La3Rh6Sb2 (space group Im-3m)
functional: r2SCAN
nearest neighbours (Rh–Sb): 2.76 Å
nearest neighbours (La–Rh): 2.87 Å

BaAl₂Si₂ (space group Pnma, #62)
functional: r2SCAN
nearest neighbours (Al–Si): 2.51 Å
nearest neighbours (Ba–Si): 3.27 Å

Sr₄Ca₈Mg (space group C2/m, #12)
functional: r2SCAN
nearest neighbours (Ca–Mg): 3.43 Å
nearest neighbours (Sr–Mg): 3.71 Å
nearest neighbours (Ca–Ca): 3.72 Å
nearest neighbours (Sr–Ca): 3.96 Å

Zn₃GaO₄ (space group I4̄2m, #121)
functional: r2SCAN
nearest neighbours (Ga–O): 1.90 Å
nearest neighbours (Zn–O): 2.02 Å

Ba2Br3Cl (space group P-4m2)
functional: r2SCAN+rVV10
nearest neighbours (Ba–Br): 3.25 Å
nearest neighbours (Ba–Cl): 3.25 Å

CaB4S7 (space group Pmn21)
functional: r2SCAN
nearest neighbours (B–S): 1.90 Å
nearest neighbours (Ca–S): 2.94 Å

ZrIrPdZn (space group I4̄m2, #119)
functional: r2SCAN
nearest neighbours (Ir–Zn): 2.77 Å
nearest neighbours (Zr–Ir): 2.77 Å
nearest neighbours (Zr–Pd): 2.77 Å

CaNbPd₆ (space group P4/mmm, #123)
functional: r2SCAN
nearest neighbours (Nb–Pd): 2.74 Å
nearest neighbours (Pd–Pd): 2.74 Å
nearest neighbours (Ca–Pd): 2.83 Å